Ta substituting for Al at the Σ5 (310)[001] symmetric tilt grain boundary in L12 Al3Sc, substituting on the most compressed Al site, one solute atom per 1.06 nm²
functional: DFT-r2SCAN
remark: not checked against measurements
energy of the segregated solute minus that of the solute on a substitutional site in bulk Al3Sc: 0.20 eV

copper substituted for aluminum at the coincidence-site-lattice (CSL) interface of Al3Sc(111) and Ru(0001), substituting for Al 1.1 Å from the interface plane, one solute atom per 0.87 nm², matched at 3:13 surface cells, rotated by 16.1°, Ru strained by 2.7% and 2.7%
functional: DFT-r2SCAN
remark: not checked against measurements; an idealized interface, with no sites tried inside the Ru
energy of the segregated solute minus that of the solute on a substitutional site in bulk Al3Sc: 0.25 eV